Computed values

Q: What does PBEsol give for GdTl3 [Pm-3m, cubic] (remark: doubtful)?
A: The D(E) averaged from about 0.2 eV below to about 0.2 eV above E_F is 0.491 states/eV per atom and the spin polarization ratio near the Fermi energy is -17.42 %.

Task: estimate the rev-vdW-DF2 result for a sheet of CoI2 [P-3m1] (4 layers).
Answer: D(E) averaged from about 0.2 eV below to about 0.2 eV above E_F 0.841 states/eV per atom, spin polarization ratio near the Fermi energy 97.72 % and largest atomic spin magnetic moment 0.906 μB

Task: estimate the r²SCAN result for a (110) film of EuO (about 9 Å thick, with Y for the outermost Eu) (remark: doubtful).
Answer: D(E) averaged from about 0.2 eV below to about 0.2 eV above E_F 0.577 states/eV per atom and spin polarization ratio near the Fermi energy 76.23 %

Q: What does AM05 give for a (001) thin film of FeSb2 (approx. thickness 8 Å, Cr instead of the outermost Fe)?
A: The D(E) averaged from about 0.2 eV below to about 0.2 eV above E_F is 1.018 states/eV per atom, the spin polarization ratio near the Fermi energy is -28.03 % and the largest atomic spin magnetic moment is 3.905 μB.

Task: estimate the PBE+D4 result for a (11-20) thin film of CaAlSi (approximately 10 Å thick, indexed in the unit cell of the ordered structure).
Answer: D(E) averaged from about 0.2 eV below to about 0.2 eV above E_F 0.468 states/eV per atom

Task: estimate the WC result for the (110) surface of InBi [F-43m] (14.5 Å film) (remark: doubtful).
Answer: D(E) averaged from about 0.2 eV below to about 0.2 eV above E_F 0.045 states/eV per atom

Q: What does PBE give for PtCo2Si6 [Immm, orthorhombic]?
A: The D(E) averaged from about 0.2 eV below to about 0.2 eV above E_F is 0.297 states/eV per atom.

Q: What does PBEsol give for a (111) thin film of Fe3Ge (approx. thickness 8 Å, Ni instead of the outermost Fe)?
A: The D(E) averaged from about 0.2 eV below to about 0.2 eV above E_F is 1.106 states/eV per atom, the spin polarization ratio near the Fermi energy is -67.70 % and the largest atomic spin magnetic moment is 2.119 μB.

Q: What does PBEsol give for a (010)-oriented surface of Ta3CN2 [Amm2, orthorhombic] (9.2 Å thick film)?
A: The D(E) averaged from about 0.2 eV below to about 0.2 eV above E_F is 0.481 states/eV per atom.

Task: estimate the PBEsol result for a (001) thin film of TiSi (approx. thickness 10 Å, Pt instead of the outermost Si).
Answer: D(E) averaged from about 0.2 eV below to about 0.2 eV above E_F 0.985 states/eV per atom and largest atomic spin magnetic moment 0.000 μB

Q: What does WC give for a (11-20) thin film of BaSi2 (thickness ≈ 10 Å)?
A: The D(E) averaged from about 0.2 eV below to about 0.2 eV above E_F is 0.311 states/eV per atom.

Task: estimate the PBE result for the (111) surface of Ni [Fm-3m] (4.0 Å film).
Answer: D(E) averaged from about 0.2 eV below to about 0.2 eV above E_F 1.806 states/eV per atom, spin polarization ratio near the Fermi energy -80.38 % and largest atomic spin magnetic moment 0.745 μB

Task: estimate the PBEsol result for a (11-20) thin film of TaN (approx. thickness 7 Å, V instead of the outermost Ta).
Answer: D(E) averaged from about 0.2 eV below to about 0.2 eV above E_F 0.375 states/eV per atom and spin polarization ratio near the Fermi energy 16.44 %

Q: What does PBEsol give for the (100) surface of monoclinic CoGe [C2/m] (17.1 Å film)?
A: The D(E) averaged from about 0.2 eV below to about 0.2 eV above E_F is 0.676 states/eV per atom.

Q: What does WC give for the (001) surface of CoAl2 [I4/mmm] (12.4 Å film)?
A: The D(E) averaged from about 0.2 eV below to about 0.2 eV above E_F is 0.764 states/eV per atom.

Task: estimate the rev-vdW-DF2 result for orthorhombic CrB.
Answer: D(E) averaged from about 0.2 eV below to about 0.2 eV above E_F 0.670 states/eV per atom and average Fermi velocity 3.369 10⁵ m/s

Q: What does PBEsol give for a (100)-oriented surface of ordered Hf0.5Ti0.5B [Pmn21, orthorhombic] (9.4 Å thick film)?
A: The D(E) averaged from about 0.2 eV below to about 0.2 eV above E_F is 0.585 states/eV per atom.

Q: What does LDA give for a sheet of TaMo3Se8 [Cm] (2 layers)?
A: The D(E) averaged from about 0.2 eV below to about 0.2 eV above E_F is 0.397 states/eV per atom.

Q: What does revPBE give for a (001)-oriented surface of Nb2WMo2 [C2/m, monoclinic] (8.2 Å thick film)?
A: The D(E) averaged from about 0.2 eV below to about 0.2 eV above E_F is 1.030 states/eV per atom.

Q: What does LDA+SOC give for a (0001) thin film of MgAl2 (around 7 Å thick, {111} surface in the parent cubic setting, substitutional Cd on the outermost Al sites) (remark: doubtful)?
A: The D(E) averaged from about 0.2 eV below to about 0.2 eV above E_F is 0.357 states/eV per atom.

Task: estimate the PBE result for a (010)-oriented surface of NbMo [Cmmm, orthorhombic] (11.5 Å thick film) (remark: doubtful).
Answer: D(E) averaged from about 0.2 eV below to about 0.2 eV above E_F 0.860 states/eV per atom

Task: estimate the PBE result for TaP4 [C2/c, monoclinic].
Answer: D(E) averaged from about 0.2 eV below to about 0.2 eV above E_F 0.376 states/eV per atom

Q: What does PBEsol give for a (001)-oriented surface of NaCl-type YS (16.4 Å thick film)?
A: The D(E) averaged from about 0.2 eV below to about 0.2 eV above E_F is 0.395 states/eV per atom.

Task: estimate the PBEsol result for a (100) film of Ta6C5Si (about 10 Å thick ({110} on the underlying cubic axes)).
Answer: D(E) averaged from about 0.2 eV below to about 0.2 eV above E_F 0.375 states/eV per atom

Q: What does optB88-vdW give for a free-standing 2D crystal of FePTe3 [C2/m, monoclinic] (2 monolayers) (remark: doubtful: the average over energy may be far from the value at the Fermi level itself, and can even change the other way)?
A: The D(E) averaged from about 0.2 eV below to about 0.2 eV above E_F is 0.545 states/eV per atom.

Task: estimate the LDA result for the (100) surface of Fe2Ni3 [C2/m] (10.7 Å film).
Answer: D(E) averaged from about 0.2 eV below to about 0.2 eV above E_F 1.020 states/eV per atom, spin polarization ratio near the Fermi energy -65.56 % and largest atomic spin magnetic moment 3.018 μB

Task: estimate the PBE result for a (10-10)-oriented surface of MnCoS2 [P-3m1, trigonal] (11.3 Å thick film) (remark: doubtful).
Answer: D(E) averaged from about 0.2 eV below to about 0.2 eV above E_F 0.614 states/eV per atom, spin polarization ratio near the Fermi energy 19.69 % and largest atomic spin magnetic moment 2.635 μB

Task: estimate the r²SCAN result for a (110)-oriented surface of LiCdPtSn [F-43m, cubic] (4.6 Å thick film) (remark: doubtful).
Answer: D(E) averaged from about 0.2 eV below to about 0.2 eV above E_F 0.391 states/eV per atom

Task: estimate the PBE result for a (10-10)-oriented surface of AuCuSn2 [P-3m1, trigonal] (7.5 Å thick film).
Answer: D(E) averaged from about 0.2 eV below to about 0.2 eV above E_F 0.567 states/eV per atom

Task: estimate the r²SCAN result for Y2AlSi2 [Immm, orthorhombic].
Answer: D(E) averaged from about 0.2 eV below to about 0.2 eV above E_F 0.440 states/eV per atom

Task: estimate the PBE result for a (001)-oriented surface of ordered PdTe0.5S1.5 [P21, monoclinic] (6.2 Å thick film) (remark: doubtful: the cells may differ in a second way, such as a distortion that only some of them made, so their differences needn't come from the stated change).
Answer: D(E) averaged from about 0.2 eV below to about 0.2 eV above E_F 0.213 states/eV per atom

Q: What does r²SCAN give for a (100)-oriented surface of D022 VNi3 [I4/mmm, tetragonal] (7.1 Å thick film)?
A: The D(E) averaged from about 0.2 eV below to about 0.2 eV above E_F is 1.154 states/eV per atom.